DFT results

Within transition-state theory on r2SCAN+rVV10, the etch step (*Ge)SiF3 + *Ge-F → *Ge + *Ge + SiF4(g) (SiF4 leaving, with a neighbour's F; once the site has reacted with 2 F2) on Si$_{0.5}$Ge$_{0.5}$(100)-(2×1) with its dimer atoms each bearing one F (one Si at the site coordinated before the step to F at 1.56, 1.59 and 1.59 Å and Ge at 2.36 Å, 1.22 nm² simulation cell) (remark: this method missed its lab check on barriers; one random arrangement of the alloy) is found to have a log10 of the first-order rate constant k (s⁻¹) for crossing the barrier at 25 °C of 2.7, a log10 of the first-order rate constant k (s⁻¹) for crossing the barrier at 250 °C of 7.0 and a log10 of the first-order rate constant k (s⁻¹) for crossing the barrier at 600 °C of 9.3.
The etch step (*O)3SiF + HF(g) + HF(g) → (*O)2SiF2 + *OH + HF(g) (HF breaking the Si-O back bond, with a second HF as the proton's relay) on α-cristobalite SiO2(101) with 4.9 F per nm² (1.63 nm² cell) was studied in transition-state theory on HSE06-D3(BJ)//r2SCAN+rVV10 with a CCSD(T) cluster correction (remark: r2SCAN+rVV10 missed its lab check on barriers), where its common logarithm of the rate coefficient in s⁻¹ for crossing the barrier from the adsorbed state at 25 °C equals -7.6, its common logarithm of the rate coefficient in s⁻¹ for crossing the barrier from the adsorbed state at 250 °C equals 0.3 and its common logarithm of the rate coefficient in s⁻¹ for crossing the barrier from the adsorbed state at 600 °C equals 4.4.
Within transition-state theory on ωB97M-V//r2SCAN+rVV10, the reaction O-H* + BCl3 → O-BCl2* + HCl (first ligand exchange) on hydroxylated ZrO$_{2}$ (monoclinic) ($\bar{1}$11), 4.5 bridging OH/nm^2 (A = 1.33 nm² per surface cell) (remark: r2SCAN+rVV10 missed its lab check on barriers) is found to have a log10 of the rate coefficient in s⁻¹ for crossing the barrier out of the adsorbed state at 100 °C of -3.2, a log10 of the rate coefficient in s⁻¹ for crossing the barrier out of the adsorbed state at 200 °C of 0.2, a log10 of the rate coefficient in s⁻¹ for crossing the barrier out of the adsorbed state at 300 °C of 2.3 and a log10 of the rate coefficient in s⁻¹ for crossing the barrier out of the adsorbed state at 400 °C of 3.8.
The reaction SiH2CH3* → SiH* + CH4(g) (elimination from an adsorbed fragment; the group's CH3 leaves with one of its own H atoms) at the two atoms of one dimer (Si-SiH2CH3 and Si-H) on otherwise H-covered Si(001)-2×1 (2.36 nm² cell) was studied in transition-state theory on ωB97M-V//r2SCAN+rVV10 with a CCSD(T) cluster correction (remark: not checked against measurements), where its base-10 logarithm of the barrier-crossing rate constant in s⁻¹ at 400 °C equals -8.0, its base-10 logarithm of the barrier-crossing rate constant in s⁻¹ at 600 °C equals -3.1, its base-10 logarithm of the barrier-crossing rate constant in s⁻¹ at 800 °C equals 0.0 and its base-10 logarithm of the barrier-crossing rate constant in s⁻¹ at 1000 °C equals 2.2.
The reaction NH2* + H* → NH3(g) (recombinative desorption) at two neighbouring top atoms (Ga-NH2 and Ga-H) on H-passivated GaN(0001), except at the reaction site (H adatoms at 0.75 per surface atom, 1.05 nm² cell) was studied in transition-state theory on ωB97M-V//r2SCAN+rVV10 (remark: r2SCAN+rVV10 missed its lab check on barriers; the products lie above the transition state; the surface rearranged as it relaxed), where its base-10 logarithm of the barrier-crossing rate constant in s⁻¹ at 700 °C equals 4.3, its base-10 logarithm of the barrier-crossing rate constant in s⁻¹ at 900 °C equals 5.9 and its base-10 logarithm of the barrier-crossing rate constant in s⁻¹ at 1100 °C equals 7.1.